r²SCAN gives YMgNi [P-62m, hexagonal] an interband ε2 (3 eV) of 9.8 and an interband ε2 (5 eV) of 3.2. r²SCAN gives SrMgIn2Ga [I-4m2, tetragonal] an interband ε2 (3 eV) of 17 and an interband ε2 (5 eV) of 4.0. r²SCAN predicts that Zr2BiS [R3m] has an interband ε2 (3 eV) of 15 and an interband ε2 (5 eV) of 7.5. r²SCAN gives Zr2RhIr [Cmcm] an interband ε2 (3 eV) of 15 and an interband ε2 (5 eV) of 13. r²SCAN predicts that La4Pd3Ge [Pmm2, orthorhombic] has an interband ε2 (0.5 eV) of 39, an interband ε2 (0.75 eV) of 33, an interband ε2 (1 eV) of 29, an interband ε2 (1.25 eV) of 26, an interband ε2 (1.5 eV) of 25 and an interband ε2 (2 eV) of 16. r²SCAN gives YAg6In6 [Immm, orthorhombic] an interband ε2 (3 eV) of 12 and an interband ε2 (5 eV) of 3.6. r²SCAN predicts that Pd6PtAg5 [Immm] has an interband ε2 (3 eV) of 9.9 and an interband ε2 (5 eV) of 4.7. r²SCAN gives SrPtAsO6 [P312, trigonal] an interband ε2 (0.5 eV) of 6.0, an interband ε2 (0.75 eV) of 4.2, an interband ε2 (1 eV) of 0.92, an interband ε2 (1.25 eV) of 0.90, an interband ε2 (1.5 eV) of 2.2 and an interband ε2 (2 eV) of 1.2. r²SCAN predicts that Yb7Co4InGe12 [P4/m, tetragonal] has an interband ε2 (3 eV) of 16 and an interband ε2 (5 eV) of 9.9. r²SCAN predicts that MgPd3As [C2/m, monoclinic] has an interband ε2 (0.5 eV) of 68, an interband ε2 (0.75 eV) of 50, an interband ε2 (1 eV) of 37, an interband ε2 (1.25 eV) of 33, an interband ε2 (1.5 eV) of 30 and an interband ε2 (2 eV) of 19. r²SCAN gives ZrNb2Ru5B2 [Cmmm, orthorhombic] an interband ε2 (0.5 eV) of 15, an interband ε2 (0.75 eV) of 8.8, an interband ε2 (1 eV) of 14, an interband ε2 (1.25 eV) of 20, an interband ε2 (1.5 eV) of 25 and an interband ε2 (2 eV) of 34. r²SCAN gives Hf3ZrBN3 [Pm-3m] an interband ε2 (0.5 eV) of 43, an interband ε2 (0.75 eV) of 42, an interband ε2 (1 eV) of 25, an interband ε2 (1.25 eV) of 8.3, an interband ε2 (1.5 eV) of 6.3 and an interband ε2 (2 eV) of 11. r²SCAN predicts that Ba2ZnGa3 [Fmmm] has an interband ε2 (3 eV) of 9.5 and an interband ε2 (5 eV) of 6.5. r²SCAN predicts that ScPt2Ga [I4/mmm, tetragonal] has an interband ε2 (0.5 eV) of 46, an interband ε2 (0.75 eV) of 46, an interband ε2 (1 eV) of 61, an interband ε2 (1.25 eV) of 52, an interband ε2 (1.5 eV) of 37 and an interband ε2 (2 eV) of 20. r²SCAN gives YIr12B6 [R-3m, rhombohedral] an interband ε2 (3 eV) of 18 and an interband ε2 (5 eV) of 9.9. r²SCAN gives Mn2Ga5 [P4/mbm, tetragonal] an interband ε2 (0.5 eV) of 94, an interband ε2 (0.75 eV) of 67, an interband ε2 (1 eV) of 53, an interband ε2 (1.25 eV) of 40, an interband ε2 (1.5 eV) of 33 and an interband ε2 (2 eV) of 24.